At the PBE+D3 level, the (0 1 0) face of GeSi2N4 in P2_1/m (5.9 Å thick) shows an IP of 6.05 eV. At the HSE level, the (11-20) surface of wurtzite AlP in P63mc (3.9 Å film) shows an IP of 6.50 eV. According to r²SCAN, the (11-20) face of VBGe2 in P3m1 (7.2 Å thick) has an IP of 4.81 eV. According to r2SCAN+D4, the (1 1 0) face of rock-salt rubidium bromide in Fm-3m (7.4 Å thick) has an IP of 5.55 eV. At the WC level, the (11-20) surface of Ge3SSeTe in P3m1 (5.9 Å film) shows an IP of 4.67 eV. According to HSE, an ultrathin sheet of SnSSe (with +2.4% equibiaxial strain applied in the sheet plane) (remark: doubtful) has an IP of 6.81 eV. At the r²SCAN level, the (11-20) face of ordered LiTa0.5Nb0.5O3 in R-3 (7.7 Å thick) shows an IP of 7.19 eV. According to HSE06@PBE, a sheet of Bi2Sb2SeS3Te2 has an IP of 6.14 eV. According to GGA-PBEsol, the (0 1 0) face of TaNbO5 in P2_1/m (9.6 Å thick) has an IP of 6.19 eV. At the LDA level, a (010) film of YScInN3 (about 7 Å thick (on the ordered crystal's own axes), with Bi for the outermost Y) shows an IP of 4.04 eV. According to GGA-PBEsol, an ultrathin sheet of bismuth telluride has an IP of 5.47 eV. At the r2SCAN+D3(BJ) level, an ultrathin sheet of W2MoS6 in Cm (2-layer) (remark: doubtful) shows an IP of 5.49 eV.